Computed values

We ran PBEsol on the (100) surface of PtIrGeSi in Pmn21 (5.4 Å film) and found that its surface energy per unit area is 1.90 J/m^2. We ran optB88-vdW on the (110) surface plane of tetragonal Hf₂PtCu in P4/mmm (4.7 Å thick film) (remark: doubtful: it includes the strain energy of another functional's geometry) and found that its surface energy per unit area is 1.84 J/m^2. We ran LDA on the (11-20) surface plane of trigonal AuCuSnBi in P3m1 (6.5 Å thick film) (remark: doubtful: it includes the strain energy of another functional's geometry) and found that its surface energy per unit area is 0.95 J/m^2. When the (001) surface plane of tetragonal LiTiO₂ in I4₁/amd (4.2 Å thick film) is calculated with r2SCAN+rVV10 (remark: doubtful: it includes the strain energy of another functional's geometry), the surface energy per unit area is 1.20 J/m^2. We ran PBEsol on the (100) surface plane of tetragonal ZrAl₃ (10.0 Å thick film) and found that its surface energy per unit area is 1.86 J/m^2. When the (11-20) surface plane of trigonal Rb₄PtPdC₄ in P-3m1 (5.3 Å thick film) is calculated with revPBE (remark: doubtful: it includes the strain energy of another functional's geometry), the surface energy per unit area is 0.24 J/m^2. When the (10-10) surface plane of wurtzite AlN in P6₃mc (13.5 Å thick film) is calculated with PBE, the surface energy per unit area is 2.12 J/m^2. When the (010) surface plane of orthorhombic Nb₂AsP in Imm2 (5.2 Å thick film) is calculated with PBEsol (remark: doubtful: it includes the strain energy of another functional's geometry), the surface energy per unit area is 2.73 J/m^2. We ran PBEsol on the (110) surface plane of tetragonal Fe₂CoNi in P4/mmm (6.1 Å thick film) (remark: doubtful: the cells may differ in a second way, such as a distortion that only some of them made, so their differences needn't come from the stated change) and found that its surface energy per unit area is 2.31 J/m^2. We ran LAK on the (11-20) surface plane of wurtzite InN (9.0 Å thick film) (remark: doubtful: it includes the strain energy of another functional's geometry) and found that its surface energy per unit area is 1.52 J/m^2. When the (11-20) surface of Co2PBr in P-6m2 (6.4 Å film) is calculated with LDA (remark: doubtful: it includes the strain energy of another functional's geometry), the surface energy per unit area is 1.33 J/m^2. We ran PBEsol on the (100) surface plane of monoclinic Sc₂InAl₂N₅ in C2/m (17.6 Å thick film) and found that its surface energy per unit area is 2.88 J/m^2. We ran PBE on the (010) surface plane of alpha-Ga (15.6 Å thick film) and found that its surface energy per unit area is 0.82 J/m^2. In the lab, Ga (Cmce) shows a mean surface energy of 0.77 J/m² (293 K). We ran LAK on the (001) surface plane of monoclinic RuPtGeSi in P2₁ (14.8 Å thick film) (remark: doubtful: it includes the strain energy of another functional's geometry) and found that its surface energy per unit area is 1.20 J/m^2. When the (100) surface plane of tetragonal In₅P₄Sb in I-4m2 (8.5 Å thick film) is calculated with optB88-vdW (remark: doubtful: it includes the strain energy of another functional's geometry), the surface energy per unit area is 0.64 J/m^2. We ran r2SCAN on the (110) surface plane of cubic LiMg₂Ga in Fm-3m (9.2 Å thick film) (remark: doubtful: it includes the strain energy of another functional's geometry) and found that its surface energy per unit area is 0.67 J/m^2.